Q: What does DD-PBE0 on HSE06 geometries give for interstitial Ag in wurtzite GaN [P63mc] (charge +2, spin 1/2, about Cs symmetry, nucleus: Ga with 4 N at 1.90 to 2.01 Å and 1 Ag at 2.57 Å, 2.01 Å from the atom with the most spin, mean of 2 alike)?
A: The nuclear quadrupole coupling constant (NQCC) of gallium-69 is -29.7 MHz and the N↑ − N↓ in the atom's Voronoi cell is -0.006 electrons.

Task: estimate the DD-PBE0 on HSE06 geometries result for the V_O–V_O pair in monoclinic Ga2O3 (charge +1, spin 1/2, on the O site with 3 Ga at a mean 1.91 Å and the O site with 3 Ga at a mean 1.87 Å, about C1 symmetry, nucleus: Ga with 4 O at 1.83 to 1.91 Å, 5.79 Å from the atom with the most spin) (remark: this charge is never the stable one).
Answer: nuclear quadrupole coupling constant (NQCC) of gallium-69 22.8 MHz and N↑ − N↓ in the atom's Voronoi cell 0.004 electrons